At the crystal optics for second-harmonic generation (r2SCAN's bands, shifted to HSE06's gap) level, Hf3GeO8 in I-42m, tetragonal shows a shortest phase-matched harmonic of 336 nm, a birefringence at 1064 nm of 0.069 and a walk-off of the best phase-matched direction at 1064 nm of 1.5 degrees.